[CCSD(T) at the basis limit] the insertion of BCl into H3C-GeH3: energy barrier of the insertion reaction = 121.53 kJ mol⁻¹, overall reaction energy = -266.39 kJ mol⁻¹, singlet–triplet gap of the inserting species = 247.59 kJ mol⁻¹
[CCSD(T) (Psi4, basis: cc-pV(T+d)Z)] SiHF + H3Si–OH insertion reaction: energy barrier of the insertion reaction = -9.77 kJ mol⁻¹
[CCSD(T) (PySCF, basis: cc-pV(T+d)Z)] Al(SiH3) + H3Si–SiH2CH3 insertion reaction: energy barrier of the insertion reaction = 35.51 kJ mol⁻¹
[CCSD(T) (PySCF, basis: cc-pV(T+d)Z)] SiHCl + HOH2Si–NH2 insertion reaction: energy barrier of the insertion reaction = -24.17 kJ mol⁻¹
[MP2 (PySCF)] AlCl + H3Si–GeH3 insertion reaction: energy barrier of the insertion reaction = 113.36 kJ mol⁻¹
[CCSD(T) (Psi4, basis: def2-TZVPD)] CF2 + H3Si–OH insertion reaction: energy barrier of the insertion reaction = 53.61 kJ mol⁻¹
[CCSD(T) at the basis limit] GeH(OH) + H3Si–SiH3 insertion reaction: energy barrier of the insertion reaction = 53.44 kJ mol⁻¹, overall reaction energy = -108.08 kJ mol⁻¹
[CCSD(T) (PySCF, basis: cc-pV(T+d)Z)] AlH + H3C–SiH3 insertion reaction: energy barrier of the insertion reaction = 134.42 kJ mol⁻¹
[CCSD(T) at the basis limit] SiH(GeH3) + H3Si–SeH insertion reaction: energy barrier of the insertion reaction = -46.95 kJ mol⁻¹, overall reaction energy = -232.29 kJ mol⁻¹
[ωB97M-V (PySCF)] BF + H3Si–SiH3 insertion reaction: energy barrier of the insertion reaction = 110.39 kJ mol⁻¹
[CCSD(T) at the basis limit] SiH2 + H3Si–SiH3 insertion reaction: energy barrier of the insertion reaction = 12.57 kJ mol⁻¹, overall reaction energy = -227.74 kJ mol⁻¹, singlet–triplet gap of the inserting species = 92.14 kJ mol⁻¹
[CCSD(T) at the basis limit] insertion of CH(NH2) into the H3Si–Cl bond: energy barrier of the insertion reaction = -30.39 kJ mol⁻¹, overall reaction energy = -116.98 kJ mol⁻¹